First-principles data

Calculations on the neutral S vacancy (next to 3 S and 4 Zr) in HfZr2S6 (P-3m1, #164) (36-atom supercell, referenced to the pure elements) with r²SCAN yield a defect formation energy of -0.3 eV. With LDA, we obtain for a neutral Te-on-Pt antisite (next to 3 Se and 3 Te) in PtSeTe (P-3m1) (36-atom cell, from the pure elements) (remark: doubtful: it includes the strain energy of another functional's geometry) a defect formation energy of 1.4 eV.